Task: estimate the HSE06 on r²SCAN geometries result for an In atom (bonded to 6 O at 2.10 to 2.48 Å) in a-In-Ga-O (cation ratio In:Ga = 3:1) (defect-free, melt-quenched sample 2) (remark: such values missed their lab check, which had only other elements; a learned potential made the glass).
Answer: quadrupole coupling C_Q of ¹¹⁵In 242 MHz

Q: What does HSE06 on r²SCAN geometries give for an In atom (bonded to 6 O; 3.98 Å from the defect) at an O vacancy holding two H (charge +2; as one H on metal and a hydroxyl; the missing O was bonded to 2 In and 2 Zn; nearest metals Zn at 1.7 Å, Zn at 1.9 Å, In at 2.9 Å, In at 3.4 Å and Ga at 3.5 Å) in a-InGaZnO4 (cooling rate 270 K/ps) (remark: such values missed their lab check, which had only other elements; a learned potential made the glass; includes a lasting rearrangement of the glass)?
A: The quadrupole coupling C_Q of ¹¹⁵In is 281 MHz.